DFT results

Fr$_{2}$Ni$_{3}$S$_{4}$(110) surface in Fmmm, 5.1-Å-thick slab by DFT-r2SCAN -> theoretical VBM–CBM gap 0.19 eV
Ga$_{2}$AlNP$_{2}$(100) surface in I$\bar{4}$m2, 5.5-Å-thick slab by DFT-HSE06 -> theoretical VBM–CBM gap 1.04 eV